Simulation summary

a free-standing (0001) film of 6 cation layers cut from hexagonal (P-3m1) La2O3, indexed on a 3.9 × 3.9 × 6.1 Å cell, 2×2 cell, bare, doped with 1 Hf for La and 1 N for O per 53 Å² cell, dopants in the second cation layer; r²SCAN+rVV10 (remark: not checked against measurements); mean Δ bond vector, doped vs undoped, in cation layer 1 from the dopant-side face 0.46 Å; mean Δ bond vector, doped vs undoped, in cation layer 2 from the dopant-side face 0.39 Å; mean Δ bond vector, doped vs undoped, in cation layer 3 from the dopant-side face 0.13 Å; mean Δ bond vector, doped vs undoped, in cation layer 4 from the dopant-side face 0.05 Å; mean Δ bond vector, doped vs undoped, in cation layer 5 from the dopant-side face 0.03 Å; mean Δ bond vector, doped vs undoped, in cation layer 6 from the dopant-side face 0.03 Å
substrate-free ZrO2 film 6 cation layers thick, cut parallel to the (101) plane of the tetragonal P42/nmc crystal, indexed using lattice parameters 3.6, 3.6 and 5.2 Å, nothing adsorbed, 1 Zn-for-Zr substitution(s) with 1 O vacancy per 45 Å² cell, dopants at the film center; r²SCAN+rVV10 (remark: not checked against measurements; the doped film is only metastable); dopant-induced mean bond-vector change of cation layer 1 (counted from each surface and averaged over both faces) 0.23 Å; dopant-induced mean bond-vector change of cation layer 2 (counted from each surface and averaged over both faces) 0.29 Å; dopant-induced mean bond-vector change of cation layer 3 (counted from each surface and averaged over both faces) 0.25 Å
freestanding (100)-oriented Hf0.5Zr0.5O2 thin film 6 cation layers thick, cut from the ferroelectric orthorhombic Pca2_1 phase, P ∥ c, alternating Hf/Zr planes, 1×2 supercell, unpassivated, 2 Dy_Hf + 1 V_O per 51 Å² cell, dopants in the topmost cation layer of the face with the lower pre-doping vacuum level; r²SCAN+rVV10 (remark: not checked against measurements; the doped film is only metastable); mean doping-induced bond-vector change in cation layer 1 from the face with the higher pre-doping vacuum level 0.01 Å; mean doping-induced bond-vector change in cation layer 2 from the face with the higher pre-doping vacuum level 0.01 Å; mean doping-induced bond-vector change in cation layer 3 from the face with the higher pre-doping vacuum level 0.03 Å; mean doping-induced bond-vector change in cation layer 4 from the face with the higher pre-doping vacuum level 0.14 Å; mean doping-induced bond-vector change in cation layer 5 from the face with the higher pre-doping vacuum level 0.39 Å; mean doping-induced bond-vector change in cation layer 6 from the face with the higher pre-doping vacuum level 0.85 Å
a free-standing (110) film of 6 cation layers cut from rutile (P42/mnm) TiO2, 2×1 cell, bare, doped with 2 Ga for Ti and 1 O vacancy per 38 Å² cell, dopants in the second cation layer; r²SCAN+rVV10 (remark: not checked against measurements); mean Δ bond vector, doped vs undoped, in cation layer 1 from the dopant-side face 0.09 Å; mean Δ bond vector, doped vs undoped, in cation layer 2 from the dopant-side face 0.51 Å; mean Δ bond vector, doped vs undoped, in cation layer 3 from the dopant-side face 0.06 Å; mean Δ bond vector, doped vs undoped, in cation layer 4 from the dopant-side face 0.02 Å; mean Δ bond vector, doped vs undoped, in cation layer 5 from the dopant-side face 0.01 Å; mean Δ bond vector, doped vs undoped, in cation layer 6 from the dopant-side face 0.00 Å
isolated slab with 6 metal-atom layers built from bulk P21/c ZrO2 in the (-111) orientation, Zr-site Be doping at mid-thickness, 1 Be and 1 vacant O site per 44 Å² of film, uncapped; r²SCAN+rVV10 (remark: not checked against measurements); dopant-induced mean bond-vector change of cation layer 1 (counted from each surface and averaged over both faces) 0.02 Å; dopant-induced mean bond-vector change of cation layer 2 (counted from each surface and averaged over both faces) 0.06 Å; dopant-induced mean bond-vector change of cation layer 3 (counted from each surface and averaged over both faces) 0.32 Å